Computed values

r2SCAN+SOC run on hafnium zirconium molybdenum carbide (HfZr₂MoC₄) (R3m), neutral antisite Zr on the Hf sublattice, 32-atom supercell (remark: doubtful: the cells may differ in a second way, such as a distortion that only some of them made, so their differences needn't come from the stated change) finished: electronic DOS in a window of about ±0.4 eV centered on the Fermi energy = 0.242 states/eV per atom
SCAN+rVV10 run on Pt2Ni3Pd3Ge4Si4 (I4mm) finished: electronic DOS in a window of about ±0.4 eV centered on the Fermi energy = 0.276 states/eV per atom
DFT-HSE06 run on intermetallic NbCo₂Al₃ (P4/mmm) finished: electronic DOS in a window of about ±0.4 eV centered on the Fermi energy = 0.327 states/eV per atom
DFT-HSE06 run on hafnium germanide (Hf₃Ge₂) (P4/mbm), Ni-on-Hf substitution (4-fold site), 1/18 substitution finished: electronic DOS in a window of about ±0.4 eV centered on the Fermi energy = 0.456 states/eV per atom
DFT-PBEsol run on MgY2Ag5 (I4/mmm), neutral Ag vacancy (next to 8 Ag, 4 Mg and 2 Y), 32-atom cell finished: electronic DOS in a window of about ±0.4 eV centered on the Fermi energy = 0.568 states/eV per atom
DFT-r2SCAN run on Au3Ag8 (C2/m) finished: electronic DOS in a window of about ±0.4 eV centered on the Fermi energy = 0.251 states/eV per atom
OFR2 run on intermetallic Sc₄ZrAg₃ (P4/mmm) finished: electronic DOS in a window of about ±0.4 eV centered on the Fermi energy = 1.060 states/eV per atom
DFT-r2SCAN run on MgTi₂O₄ spinel (Fd-3m) finished: electronic DOS in a window of about ±0.4 eV centered on the Fermi energy = 0.442 states/eV per atom, spin polarization P close to the Fermi level = 76.99 %, max. atomic spin moment m_s = 0.702 Bohr magnetons
DFT (LDA) run on Ba3SrAu6 (Amm2) finished: electronic DOS in a window of about ±0.4 eV centered on the Fermi energy = 0.458 states/eV per atom
r2SCAN+SOC run on hafnium zirconium germanide (Hf₃Zr₂Ge₃) (P6₃/mcm), As-on-Ge substitution, 1/12 substitution finished: electronic DOS in a window of about ±0.4 eV centered on the Fermi energy = 0.495 states/eV per atom
DFT-PBEsol run on manganese germanide (Mn₂Ge) (P6₃/mmc), As-on-Mn substitution (11-fold site), 1/24 substitution finished: electronic DOS in a window of about ±0.4 eV centered on the Fermi energy = 0.931 states/eV per atom, spin polarization P close to the Fermi level = -14.83 %, max. atomic spin moment m_s = 2.195 Bohr magnetons
DFT (LDA) run on A15 Mo3Pt (Pm-3n), Pd substituting for Mo, 8.33% Pd (remark: doubtful) finished: electronic DOS in a window of about ±0.4 eV centered on the Fermi energy = 0.868 states/eV per atom
DFT-r2SCAN run on Ti5Pt3 (Cmmm), neutral Ti vacancy (site 1 of 3), 32-atom cell finished: electronic DOS in a window of about ±0.4 eV centered on the Fermi energy = 1.188 states/eV per atom
WC run on cubic Laves phase TiCr₂, Rh-on-Ti substitution, 1/8 substitution finished: electronic DOS in a window of about ±0.4 eV centered on the Fermi energy = 0.901 states/eV per atom
DFT-HSE06 run on magnesium aluminum boride (Mg₂Al₃B₁₀) (P6/mmm) finished: electronic DOS in a window of about ±0.4 eV centered on the Fermi energy = 0.077 states/eV per atom
DFT-r2SCAN run on Sr2NbO4 (I4/mmm), Zr substituting for Nb, 1 in 5 finished: electronic DOS in a window of about ±0.4 eV centered on the Fermi energy = 0.301 states/eV per atom
DFT-HSE06 run on intermetallic MgLaCoAl₂ (P4/mmm) finished: electronic DOS in a window of about ±0.4 eV centered on the Fermi energy = 0.270 states/eV per atom
DFT-PBEsol run on S1 Sb1 Sc2 (R-3m), Se-on-S substitution, 1/7 substitution finished: electronic DOS in a window of about ±0.4 eV centered on the Fermi energy = 0.455 states/eV per atom
DFT-PBEsol run on intermetallic PtCu₃ (Fmmm) finished: electronic DOS in a window of about ±0.4 eV centered on the Fermi energy = 0.412 states/eV per atom, polycrystalline shear modulus in the Voigt-Reuss-Hill approximation = 59.96 GPa, Young's modulus (Voigt–Reuss–Hill average) = 163.4 GPa, Poisson's ratio (Hill) = 0.362, speed of sound (longitudinal, polycrystalline) = 4.631 km s⁻¹, transverse acoustic velocity v_T in polycrystalline form = 2.151 km s⁻¹
vdW-DF3-opt1 run on L12 VRh₃, Ti-on-vanadium substitution, with 25% titanium finished: electronic DOS in a window of about ±0.4 eV centered on the Fermi energy = 0.730 states/eV per atom
DFT-HSE06 run on intermetallic Nb₁₁Mo (C2/m), neutral Nb vacancy (site 4 of 5), 36-atom supercell finished: electronic DOS in a window of about ±0.4 eV centered on the Fermi energy = 1.083 states/eV per atom
r2SCAN+D3(BJ)+SOC run on Hf4C3O (Cmmm) finished: electronic DOS in a window of about ±0.4 eV centered on the Fermi energy = 0.217 states/eV per atom
vdW-DF3-opt2 run on Sc6IrTe2 (P31m), Se substituting for Te, 1 in 12 finished: electronic DOS in a window of about ±0.4 eV centered on the Fermi energy = 0.987 states/eV per atom
r2SCAN+D3(BJ)-ATM run on ordered Hf₀.₅Zr₀.₅Se₁.₅Te₀.₅ (P-3m1), neutral Se vacancy (site 1 of 3), 36-atom supercell finished: electronic DOS in a window of about ±0.4 eV centered on the Fermi energy = 0.339 states/eV per atom